[r2SCAN+U] triclinic CrVO3 [P1, triclinic]: effective density of valence states at 300 K = 3.8e+20 per cm³, distance to the next valence band of its spin = 0.06 eV, distance to the valence top of the other spin = 0.16 eV
[r2SCAN] orthorhombic NbCuP2 [Pnma, orthorhombic]: mean Bader charge (Nb) = 1.41 e, mean Bader charge (Cu) = 0.25 e, mean Bader charge (P) = -0.83 e
[r2SCAN+rVV10] monoclinic GdYBr3 [C2/m, monoclinic]: magnetic moment = 0.00 μB per atom
[r2SCAN + SOC] monoclinic LiTlCl4 [C2/m, monoclinic]: valence spin splitting = 0.00 meV, valence spin splitting coefficient α = 0.00 eV Å, conduction spin splitting = 0.00 meV, conduction spin splitting coefficient α = 0.00 eV Å
[r2SCAN] trigonal BaEuAl4O8 [P-31m, trigonal]: electron density of states mass = 0.26 m_e, effective density of conduction states at 300 K = 3.3e+18 per cm³, distance to the next conduction band of its spin = 1.80 eV, distance to the conduction bottom of the other spin = 0.15 eV, distance to the next valence band of its spin = 0.00 eV
[r2SCAN] Hf3NiCu2Zn3 [P-62m]: formation energy = -0.29 eV per atom
[r2SCAN] tetragonal YTiNi [P4/nmm, tetragonal]: volume = 19.4 Å³ per atom
[r2SCAN] rhombohedral Cs2Cu3SnF12 [R-3m, rhombohedral]: shear modulus = 19.4 GPa, Young's modulus = 50.0 GPa, Poisson ratio = 0.29, density = 4.48 g/cm³, hydrostatic bulk modulus = 38.5 GPa, universal anisotropy index = 0.38
[r2SCAN] tetragonal LaPt2GaAl [P4/nmm, tetragonal]: mean Bader charge (La) = 1.66 e, mean Bader charge (Pt) = -1.97 e, mean Bader charge (Ga) = 0.37 e, mean Bader charge (Al) = 1.91 e
[r2SCAN+U+rVV10 shifted to the HSE06 gap] tetragonal Fr4FeSbCl12 [P4/mmm, tetragonal]: calculated onset above band gap = 0.20 eV, onset of direct absorption at 10 per μm = 3.67 eV, direct absorption at 589 nm = 2.5 per μm, efficiency of an ideal solar cell 0.5 μm thick by direct absorption = 17.6 %
[r2SCAN] YTaCo2Sb2 [Pmn21]: electron density of states mass = 3.2 m_e, effective density of conduction states at 300 K = 1.4e+20 per cm³, distance to the next conduction band = 0.00 eV, hole mass = 2.7 m_e, hole density of states mass = 6.5 m_e, effective density of valence states at 300 K = 4.1e+20 per cm³
[r2SCAN] Cd2P3I [C2/c]: shear modulus = 28.8 GPa, Young's modulus = 73.0 GPa, Poisson ratio = 0.27, density = 5.08 g/cm³, hydrostatic bulk modulus = 51.4 GPa, universal anisotropy index = 0.21
[r2SCAN] tetragonal MoMnPt2 [P4/mmm, tetragonal]: mean Bader charge (Mo) = 0.88 e, mean Bader charge (Mn) = 0.88 e, mean Bader charge (Pt) = -0.88 e
[r2SCAN] tetragonal Hf5PtZn4 [P4/mmm, tetragonal]: interband ε2 (0.5 eV) = 50, interband ε2 (0.75 eV) = 38, interband ε2 (1 eV) = 35, interband ε2 (1.25 eV) = 28, interband ε2 (1.5 eV) = 27, interband ε2 (2 eV) = 25
[r2SCAN] monoclinic La4Sn5Ge2 [P2/m, monoclinic]: interband ε2 (3 eV) = 13, interband ε2 (5 eV) = 7.7
[r2SCAN] tetragonal CuMgInF6 [P42nm, tetragonal]: nearest neighbours (Mg–F) = 1.97 Å, nearest neighbours (In–F) = 2.08 Å, nearest neighbours (Cu–F) = 2.14 Å